copper [Fm3̄m, #225], randomly distributed substitutional Al on Cu sites, 2.9 defects per 100 lattice sites | DFT-PBEsol | typical nearest-neighbour Al–Al separation 3.95 Å | typical distance d(Al–Cu) to the closest Cu atom 2.52 Å | typical nearest-neighbour Cu–Cu separation 2.51 Å
layered hexagonal (held flat) GaN with O on 6.25% of the anion sites and compensating vacancies on 2.08% of the cation sites, stress-free, Ga47N45O3 cell | DFT-r2SCAN (remark: not checked against measurements) | relative energy with respect to the wurtzite phase 456.7 meV per formula unit
regular Zn–O bond near the interface between amorphous InGaZn₄O₇ and amorphous HfO₂ on top of it, 1.9 Å into the amorphous InGaZn4O7 from interface 2, total charge 0, reaction: Zn-O + H2O → Zn-OH + H-O | HSE06 + transition-state theory with a kT/h prefactor (remark: one path at one site in one model; not checked against measurements) | log10 of the ZPE-corrected forward rate constant in s⁻¹ at 125 °C 2.8 | log10 of the ZPE-corrected forward rate constant in s⁻¹ at 400 °C 7.1 | log10(k_reverse [s⁻¹]) at 125 °C, incl. ZPE 8.4 | log10(k_reverse [s⁻¹]) at 400 °C, incl. ZPE 10.5
amorphous In-Zn oxide (In:Zn = 1:3), O atom (bonded to 5 Zn; to 4 Zn without the defect; 3.82 Å from the defect) at an O vacancy (charge +2; the missing O was bonded to 4 Zn; nearest metals Zn at 2.4 Å, Zn at 2.5 Å, Zn at 2.5 Å, Zn at 2.6 Å and Zn at 2.8 Å) | DFT-r2SCAN (remark: not checked against measurements; a learned potential made the glass; without the cell's charged background, about 0.2 eV higher per unit of positive charge; with the core hole its sign may differ) | initial-state ΔBE(O 1s) vs. the O mean in the defect-free film 0.28 eV | O 1s binding energy shift without final-state effects, relative to the same atom in the absence of the defect 0.27 eV
bare anatase TiO2(101), etch step PF3(g) → F (on 1 Ti) + PF2 (on 1 O and 1 Ti) (PF3 breaking its P-F bond), 1.16 nm² cell | r2SCAN+rVV10 (remark: not checked against measurements) | activation barrier relative to the adsorbed reactants 0.75 eV | transition-state energy relative to the separated reactants 0.24 eV | reverse barrier 1.49 eV | effective barrier (largest energy rise from an earlier to a later state along the pathway) 0.75 eV
4H-SiC [P63mc], interstitial Mo, net spin 1 μB at charge +1 and 0 μB at charge 0 | HISS (remark: such values missed their lab check) | ΔE_rel at q = +1, initial geometry q = 0 0.42 eV | Huang–Rhys factor for lattice relaxation after the charge-state change 0 → +1, evaluated in charge state +1 8.0 | effective mode energy in charge state +1, one-dimensional +1/0 configuration coordinate 46 meV | ΔE_rel at q = 0, initial geometry q = +1 0.38 eV | Huang–Rhys factor for lattice relaxation after the charge-state change +1 → 0, evaluated in charge state 0 6.9 | effective mode energy in charge state 0, one-dimensional +1/0 configuration coordinate 48 meV
amorphous mixed oxide of indium, gallium and zinc in the atomic proportions 2:1:1, O atom (bonded to 2 In and 1 Ga; 2.95 Å from the defect) at an O vacancy (charge 0; the missing O was bonded to 2 Ga and 1 Zn; nearest metals Ga at 1.4 Å, Ga at 1.5 Å, Zn at 2.1 Å, Ga at 2.8 Å and Ga at 3.7 Å) | LAK on r2SCAN geometries (remark: such values missed their lab check; a learned potential made the glass) | ¹⁷O quadrupolar coupling constant C_Q 4.61 MHz
carbon [Fd3̄m, #227], stretched along [111] with all other stress components relaxed to a constant 8 GPa hydrostatic pressure, stress and strain in excess of their hydrostatic values | DFT-r2SCAN | lowest vibrational frequency of a small supercell strained 12.5% in tension (rigid translations removed, imaginary shown as negative) 14.05 THz
4H-SiC (P63mc) with P on 1.56% of the C sites (7.6×10²⁰ cm⁻³), periodic array of neutral dopants, site beside 4 Si (hexagonal), at the undoped r2SCAN lattice, site symmetry 3m, no spin-orbit coupling | DFT-r2SCAN (remark: not checked against measurements; another form is close in energy, and other methods may prefer it) | change in energy on doping of the lowest level arising from the conduction band edge splitting -0.203 eV | spectral weight of the lowest level of the split conduction band edge 29 % | doping-induced energy shift of the second level from the bottom of the split CB edge manifold -0.029 eV | unfolding weight of the second CBM sublevel in order of increasing energy 66 %
gas-phase reaction Si(CF₃)Cl₂⁻ → SiCl₂ + CF₃⁻ | ωB97M-V//ωB97X-D3(BJ) (remark: not checked against measurements) | dissociation energy D_0 2.94 eV
Mo(110) slab with a p(2×1) array of O adatoms in threefold-coordinated hollows (½ monolayer), C atom (in C6H15O3Si; bonded to 2 H, O and C; one of 3 alike) of reacted Si(OEt)4 (split into C6H15O3Si (on Mo and O) and C2H5O (on Mo)), adsorption density 0.89 nm⁻² | r2SCAN+rVV10 (remark: other products may be lower) | shortest C-H bond distance 1.09 Å | largest bond length d(C–H) 1.10 Å | C–O bond length 1.43 Å | bonded C–C distance 1.51 Å | Δz above the uppermost heavy atom of the adsorbate-free surface 2.7 Å
C2H4 adsorbed on bare NiAl(110), coverage 1.08 per nm², intact | r2SCAN+rVV10 | q_ads (Bader, net) -0.26 e | ΔΦ -0.54 eV
GaN(101̄0)-supported Rh_2 cluster (bare support), lowest-energy structure found, unreacted with the surface | r2SCAN+rVV10 (remark: this method missed its lab check) | Eb = [n E_adatom/slab − E_cluster/slab − (n − 1) E_slab]/n 0.69 eV | energy to remove one atom from the cluster as an isolated adatom 1.38 eV | energy per atom relative to the bulk metal 1.95 eV | binding energy per atom relative to free atoms (positive = bound) 3.83 eV
dissociation of adsorbed CH₃C(CH₂)C(CH₂)CH₂ into adsorbed CH₂C(CH₂)C(CH₂)CH₂ and adsorbed H on the Ru/Si-terminated (110) surface of CsCl-type RuSi | harmonic transition-state theory on r2SCAN+rVV10//rev-vdW-DF2 (remark: the same calculation in rev-vdW-DF2 missed its lab check on barriers) | log10 kf(200 °C) in s⁻¹ 3.3 | log10 kf(300 °C) in s⁻¹ 4.9 | log10 kf(400 °C) in s⁻¹ 6.1 | common logarithm of the rate constant of the back reaction in s⁻¹ per site, at 300 °C and unit coverages 7.4
a Si dangling bond (backed by three N) near the interface of Si3N4 on the polar faces of Al0.25Ga0.75N, 5.1 Å into the amorphous Si3N4 from interface 2, the N face, (000-1), of Al0.25Ga0.75N against Si3N4 | DFT-r2SCAN (remark: one site in one model; the same calculation in HSE06 missed its lab check) | U_eff (q = 0) 1.43 eV
Ti_Si in PtSi(011) (Si-terminated, top-plane site), c > a > b cell setting | RPBE on rescaled rev-vdW-DF2 geometries (remark: the same calculation in rev-vdW-DF2 missed its lab check on pure metals; magnetic, but relaxed without spin) | energy to replace one silicon atom with titanium using the elemental solids as reservoirs 0.52 eV | energy of segregation from the corresponding site 5.1 Å deep to this site (negative if favorable) 0.25 eV